Computed values

## TiTaNb2N4 (P2/m), at 2.5 GPa
DFT (PBE) results
volume per atom: 10.4 Å³/atom